Computed values

Calculations on a two-dimensional crystal of Sn$_2$SeTe (+2.4% in-plane biaxial strain) with DFT-PBEsol yield an ionization energy of 4.26 eV.
With SevenNet-l3i5 (machine-learned potential), we obtain for WNi2Si2 (I4/mmm) a volume of 12.6 Å³/atom.
Calculations on Bi$_3$Ag$_7$ (C2/m, #12) with SevenNet-0 (machine-learned potential) (remark: without LO-TO splitting) yield a highest zone-center phonon frequency of 115 cm-1.
Calculations on InMo$_3$Cr$_2$V$_6$ (Immm, #71) (9 GPa) with DFT-r2SCAN yield a volume of 13.5 Å³/atom.
With vdW-DF-cx, we obtain for Cs$_4$F$_3$Br (Pmmm, #47) a formation energy of -2.73 eV/atom.
With DFT-HSE06, we obtain for NaLaSrSTe$_2$ (Cmcm, #63) (at the lattice parameters of SrLaAgSTe$_2$) a computed smallest direct gap of 2.115 eV.
With DFT-r2SCAN, we obtain for Ga$_2$ZnCuIr$_4$ (P4/mmm, #123) a density of 15.92 g/cm³, a mean distance to the nearest neighbour of 2.596 Å, a lattice constant a of 4.247 Å, a lattice constant c of 5.998 Å and a mean distance from the Ir site to its 8 nearest neighbours of 2.600 Å.
With DFT-PBEsol, we obtain for In6GaAs7 (R3) (on the lattice of In6GaP7) (remark: doubtful: the gap is so narrow that the bands may be inverted) a mean electron effective mass of 0.02 m_e.